Simulation summary

| formula | space group | system | method | mean nearest-neighbour distance [angstrom] | average nearest-neighbor distance at the 2-coordinate Ag site [angstrom] |
|---|---|---|---|---|---|
| Ag2 K1 P1 Se4 | No. 23 | at the lattice parameters of KAu2PSe4 | r2SCAN | 2.453 | 2.485 |